Computed values

formula, method, remark, result
dissociation step *RuCl2(CO)3 → *RuCl2(CO)2 + *CO on the (0001) facet of Ru, harmonic transition-state theory on RPBE//rev-vdW-DF2, it probably has a faster way to split; further bonds break past the saddle, "log10(kf/s⁻¹) at 200 °C 10.6; log10(kf/s⁻¹) at 300 °C 10.9; log10(kf/s⁻¹) at 400 °C 11.2; log10(k_rev/s⁻¹) at 300 °C, per site at unit coverages 5.6; log10 of the reactive sticking coefficient at 300 °C 0.0"
surface step CH3C(CH2)CH3* + O* → CH3C(CH2)CH2* + OH* on the (111) face of molybdenum, harmonic transition-state theory on rev-vdW-DF2, this method missed its lab check on barriers, "log₁₀(k1/s⁻¹), forward step, per site with θ = 1 for each adsorbed reactant, T = 200 °C 5.9; log₁₀(k1/s⁻¹), forward step, per site with θ = 1 for each adsorbed reactant, T = 300 °C 7.0; log₁₀(k1/s⁻¹), forward step, per site with θ = 1 for each adsorbed reactant, T = 400 °C 7.9; log10(k_rev/s⁻¹) at 300 °C, per site at unit coverages 8.6"